Computed values

According to DFT (r2SCAN), Re on Cu's site in Cu2O (space group Pn-3m) has a Bader charge on Re for defect charge state q = +1 of 0.78 e, a Bader charge on Re for defect charge state q = 0 of 0.55 e and a Bader charge on Re for defect charge state q = -1 of 0.51 e.

According to DFT (r2SCAN), a rhenium substitutional on cadmium (ReCd) in hawleyite (cadmium sulphide) has a Bader charge on Re for defect charge state q = +3 of 1.40 e, a Bader charge on Re for defect charge state q = +2 of 1.27 e and a Bader charge on Re for defect charge state q = +1 of 1.11 e.